First-principles data

HfRuVN$_{3}$ [#107] by GGA-PBEsol => theoretical density 10.24 g/cm³, ⟨d$_{NN}$⟩ 2.018 Å, unit-cell edge length a 3.072 Å, c-axis length 12.81 Å, mean distance between the V site and its first-shell neighbors 1.867 Å
Sb$_{2}$NAs [#115] by GGA-PBE => theoretical density 5.528 g/cm³, ⟨d$_{NN}$⟩ 2.431 Å, unit-cell edge length a 4.217 Å, c-axis length 5.615 Å, average distance from the Sb site to its 2 nearest neighbors 2.293 Å
CdHgS2 [P3m1] by GGA-PBEsol => theoretical density 6.215 g/cm³, ⟨d$_{NN}$⟩ 2.535 Å, unit-cell edge length a 4.151 Å, c-axis length 6.752 Å, average distance from the Hg site to its 4 nearest neighbors 2.547 Å
TiBiAl$_{2}$O$_{6}$ [#146] by GGA-PBEsol => theoretical density 6.557 g/cm³, ⟨d$_{NN}$⟩ 1.947 Å, unit-cell edge length a 5.182 Å, c-axis length 13.29 Å, average distance from the Al site to its 6 nearest neighbors 1.932 Å
KBiZr$_{2}$O$_{6}$ [#123] by r²SCAN => theoretical density 6.210 g/cm³, ⟨d$_{NN}$⟩ 2.224 Å, unit-cell edge length a 4.125 Å, c-axis length 8.275 Å, average distance from the Zr site to its 6 nearest neighbors 2.077 Å
SrRuS3 [Imma] by GGA-PBEsol => theoretical density 4.797 g/cm³, ⟨d$_{NN}$⟩ 2.460 Å, unit-cell edge length a 6.319 Å, b-axis lattice constant 9.048 Å, c-axis length 6.899 Å, average distance from the S site to its 2 nearest neighbors 2.378 Å
In6PN5 [P31m] by GGA-PBEsol => theoretical density 6.496 g/cm³, ⟨d$_{NN}$⟩ 2.186 Å, unit-cell edge length a 6.293 Å, c-axis length 5.887 Å, mean distance between the In site and its first-shell neighbors 2.190 Å
IrCu$_{2}$Al$_{3}$ [#42] by r²SCAN => theoretical density 8.089 g/cm³, ⟨d$_{NN}$⟩ 2.416 Å, unit-cell edge length a 4.610 Å, b-axis lattice constant 8.297 Å, c-axis length 8.593 Å, average distance from the Ir site to its 13 nearest neighbors 2.784 Å
Heusler Co$_{2}$MnSi [#225] by GGA-PBE => theoretical density 7.486 g/cm³, ⟨d$_{NN}$⟩ 2.437 Å, unit-cell edge length a 5.628 Å, average distance from the Mn site to its 8 nearest neighbors 2.437 Å [observed: a = 5.654 Å (L21, 298 K)]
Cu2Ga2SSe3 [C2] by LDA => theoretical density 5.537 g/cm³, ⟨d$_{NN}$⟩ 2.296 Å, unit-cell edge length a 12.09 Å, b-axis lattice constant 5.452 Å, c-axis length 5.440 Å, ∠(a, c) of the conventional cell 116.4 deg
ideal β-cristobalite GeO$_{2}$, -2% biaxial strain in the (110) plane by GGA-PBEsol => theoretical density 2.750 g/cm³, ⟨d$_{NN}$⟩ 1.724 Å, distance from germanium to the closest atom in its first coordination shell 1.720 Å, longest Ge bond length in the first coordination shell 1.731 Å, strain perpendicular to the (110) plane 2.182 % [observed: unstrained GeO2 (amorphous): density 3.65 g/cm³ (293 K)]
HfWO$_{4}$ [#65] by GGA-PBEsol => theoretical density 9.975 g/cm³, ⟨d$_{NN}$⟩ 2.025 Å, unit-cell edge length a 6.768 Å, b-axis lattice constant 6.941 Å, c-axis length 3.022 Å, average distance from the W site to its 6 nearest neighbors 2.034 Å
GeSnO3 [Pm-3m] by GGA-PBEsol => theoretical density 6.214 g/cm³, ⟨d$_{NN}$⟩ 2.165 Å, unit-cell edge length a 3.999 Å, average distance from the Sn site to its 6 nearest neighbors 2.000 Å
ZrSnS$_{4}$ [#65] by r²SCAN => theoretical density 4.027 g/cm³, ⟨d$_{NN}$⟩ 2.520 Å, unit-cell edge length a 8.572 Å, b-axis lattice constant 8.680 Å, c-axis length 3.749 Å, average distance from the S site to its 3 nearest neighbors 2.556 Å
Al$_{2}$GeSiO$_{7}$ [#8] by GGA-PBEsol => theoretical density 3.796 g/cm³, ⟨d$_{NN}$⟩ 1.716 Å, b-axis lattice constant 7.872 Å, c-axis length 4.946 Å, ∠(a, c) of the conventional cell 109.4 deg, average distance from the Al site to its 6 nearest neighbors 2.057 Å
Ti$_{3}$Zr$_{3}$C$_{4}$ [#156] by LDA => theoretical density 5.750 g/cm³, ⟨d$_{NN}$⟩ 2.154 Å, unit-cell edge length a 3.155 Å, c-axis length 15.59 Å, mean distance between the Zr site and its first-shell neighbors 2.253 Å